We ran SevenNet-l3i5 (machine-learned potential) on copper dioxide (Fd-3m, No. 227) (ε_biax = -2% in the (001) plane) and found that its elastic strain energy is 1.326 meV per atom and its direction-averaged in-plane stress σip (positive for tension) is -0.911 GPa.
When Ba2SrTi3O9 (Cmmm) (at 5 GPa) is calculated with rigid-ion Morse (force field), the cell volume per atom is 12 Å³ per atom.
When NaPF6 (Fm-3m) is calculated with PBEsol (remark: doubtful), the harmonic average of the effective mass of holes over crystal directions is 6.356 m₀.
We ran PBE+U on MnLa4O7 (P6_3mc, No. 186) and found that its net spin moment is 0.0 μB per atom.
When TiSiO4 (P2) is calculated with rigid-ion Morse (force field), the Hill-averaged shear modulus GH is 23.59 GPa, the E_Hill is 49.66 GPa, the polycrystalline Poisson's ratio ν (Hill average) is 0.053, the speed of sound (longitudinal, polycrystalline) is 4.476 km s⁻¹, the transverse wave speed cT in a polycrystalline solid is 3.076 km s⁻¹ and the Debye characteristic temperature from elastic data is 399.6 K.
We ran r2SCAN+D3(BJ) on ReMo3S6Se2 (P3m1, No. 156) (shear strain of +4.5% between the [1-100] and [11-20] directions) and found that its density of states N(E) averaged over approximately EF ± 0.4 eV is 0.237 states/eV per atom, its elastic strain energy is 8.542 meV per atom and its τ is 3.282 GPa.
We ran PET-OMAD-S+D3(BJ) (machine-learned potential) on NiAs-type magnesium selenide and found that its cell volume per atom is 19 Å³ per atom.
We ran PBE on Tl (P63/mmc) (remark: doubtful: the k-mesh, or the interpolation on it, may be too coarse) and found that its min. optical phonon freq. at Γ (imag. as negative) is 30.57 cm^-1.
We ran vdW-DF on molybdenum monocarbide (P6_3/mmc, No. 194) (same cell size and shape as MoN) (remark: doubtful: the average over energy may be far from the value at the Fermi level itself, and can even change the other way) and found that its density of states N(E) averaged over approximately EF ± 0.4 eV is 0.353 states/eV per atom.
We ran PET-OMAD-S (machine-learned potential) on ZrAlCN (P4/mmm, No. 123) (ε_biax = +0.75% in the (001) plane) (remark: without LO-TO splitting) and found that its maximum zone-center phonon frequency (no LO-TO splitting) is 590 cm^-1.
We ran r²SCAN on Ag2Te (I4/mmm) and found that its energy relative to the P21/c phase is 43.76 meV per atom.
When a 2D slab of HfW2S3Se3 is calculated with PBEsol, the calculated band gap is 0.4 eV.
When α-trigermanium tetranitride is calculated with PBE+D3(BJ), the calculated Eg (direct) is 2.034 eV.
When MoW2 (Fmmm, No. 69) is calculated with PBE, the cell volume per atom is 16 Å³ per atom.
We ran PW91 on rhombohedral BiAlO3 (R3c) (+2.4% uniaxial strain along [0001]) and found that its harmonic average of the effective mass of holes over crystal directions is 1.969 m₀.
When Al8Cu3Ni2Co3 (Pmm2, No. 25) (at a pressure of 5 GPa) is calculated with LDA, the density of states N(E) averaged over approximately EF ± 0.4 eV is 0.397 states/eV per atom and the spin polarisation in the vicinity of the Fermi level is 1.85 %.
When NiPdSi2 (Pmn2_1, No. 31) is calculated with r²SCAN, the density of states N(E) averaged over approximately EF ± 0.2 eV is 0.244 states/eV per atom.
We ran r²SCAN on a 2D slab of SnHfS2Se2 (remark: doubtful) and found that its ionization potential (IP) is 6.2 eV.
When manganese silicon nitride (Pna2_1, No. 33) (ε_biax = +0.5% in the (010) plane) is calculated with r²SCAN, the net spin moment is 0.0 μB per atom.
We ran CHGNet 0.3.0 (machine-learned potential) on a 2D slab of gallium monosulfide (strained +1.5% along both in-plane axes) (remark: without LO-TO splitting) and found that its maximum zone-center phonon frequency (no LO-TO splitting) is 228 cm^-1.
When ordered Ba0.5Sr0.5HfO3 (P4/mmm, No. 123) is calculated with r²SCAN, the formation energy is -3.7 eV atom⁻¹.
When a 2D slab of stannous selenide (strained +1% along both in-plane axes) is calculated with revPBE, the calculated Eg (direct) is 1.246 eV.
We ran optB86b-vdW on NiIrPd2Ge2 (P-6m2, No. 187) and found that its calculated band gap is 0.0 eV.
When 3C-carborundum (ε_biax = +1% in the (111) plane) is calculated with GFN1-xTB (tight binding), the elastic strain energy is 3.406 meV per atom and the direction-averaged in-plane stress σip (positive for tension) is 4.763 GPa.
When ordered InP0.25As0.75 (R3m, No. 160) (ε_biax = +4.5% in the (0001) plane) is calculated with GFN1-xTB (tight binding), the elastic strain energy is 30.03 meV per atom and the direction-averaged in-plane stress σip (positive for tension) is 3.794 GPa.
We ran BLYP on B20 RuGe (P213) (at 8 GPa) and found that its cell volume per atom is 15 Å³ per atom.
We ran PBEsol on ordered Hf0.5Ti0.5Mo0.5W0.5O4 (Pm, No. 6) and found that its cell volume per atom is 11 Å³ per atom.
When TaHfZr2Ge4 (Pmmm, No. 47) (ε_biax = +1% in the (010) plane) is calculated with PBE, the density of states N(E) averaged over approximately EF ± 0.2 eV is 0.471 states/eV per atom, the elastic strain energy is 3.356 meV per atom and the direction-averaged in-plane stress σip (positive for tension) is 2.954 GPa.
When gray antimony (Sb) ((0001)-plane biaxial strain: -1.5%, cell clamped out of plane) is calculated with PBEsol, the average nearest-neighbor distance is 2.913 Å, the shortest Sb nearest-neighbour distance is 2.913 Å and the maximum distance from Sb to its first-shell neighbors is 3.251 Å.
When Cd6S3SeTe2 (P3m1) is calculated with PET-MAD-S 1.6 (machine-learned potential), the Hill-averaged shear modulus GH is 15.14 GPa, the E_Hill is 41.16 GPa, the elastic stiffness constant C11 is 70.58 GPa, the elastic stiffness constant C12 is 39.42 GPa, the elastic stiffness constant C13 is 35.52 GPa and the elastic stiffness constant C33 is 77.76 GPa.
When WNbS2Te2 (P3m1, No. 156) (uniaxially strained by -1% along [1-100]) is calculated with LDA, the density of states N(E) averaged over approximately EF ± 0.2 eV is 0.664 states/eV per atom.
We ran PBEsol on a 2D slab of ordered AsSeBr0.25Cl0.25I0.5 (uniaxial Δa/a0 = +2.25% at fixed transverse dimensions, with a the shortest lattice vector) and found that its average nearest-neighbor distance is 2.558 Å, its separation of the outermost nuclei along the surface normal is 6.931 Å, its shortest Se nearest-neighbour distance is 2.417 Å and its maximum distance from Se to its first-shell neighbors is 2.664 Å.